Calculated properties

Within DFT (r2SCAN), the neutral V_Ti defect (site 3 of 3) in TaTi5O12 (C2/m, #12) (36 atoms per supercell, pure elements as reference) is found to have a formation energy E_f of 10.21 eV.
Within MACE-MPA-0 (machine-learned potential), the neutral V_Zn defect (site 2 of 3) in ordered Mg0.25Zn0.75Cu (P4/mmm, #123) (32 atoms per supercell, pure elements as reference) is found to have a formation energy E_f of 1.54 eV.
The neutral O_i defect in Sc6Ag5Cu (Immm, #71) (24 atoms per supercell, pure elements as reference) was studied in DFT-PBEsol, where its formation energy E_f equals -4.57 eV.
The neutral V_Au defect in Ni2AuCu (I-4m2, #119) (32 atoms per supercell, pure elements as reference) was studied in DFT (r2SCAN), where its formation energy E_f equals 1.64 eV.